{"formula": "Mg3AuAl4(HPO4)4(PO4)4·8H2O", "sg": "No. 1", "case": "(001) face", "xc": "r2SCAN", "γ_surf [J/m²]": 0.7}
{"formula": "Al7 C3 N3", "sg": "No. 186", "xc": "r2SCAN", "ρ_calc [g/cm3]": 3.08, "energy above the lowest-energy combination of other phases [meV/atom]": 110, "atomisation energy per atom [eV/atom]": 5.56, "N(EF) [per eV per atom]": 0.10, "observed": "density 3.046 g/cm³"}